Simulation summary

Experiment gives BaS (NaCl structure, Fm-3m) at ambient pressure a smallest direct gap of 3.94 eV (2 K, at X). With revTPSS, we obtain for B1 BaS (at p = 1 GPa) a theoretical minimum direct band gap of 2.315 eV.
Calculations on AlB$_{3}$N$_{4}$ (Pmm2, No. 25) (at p = 3 GPa) with HSE06@PBE yield a theoretical minimum direct band gap of 4.307 eV.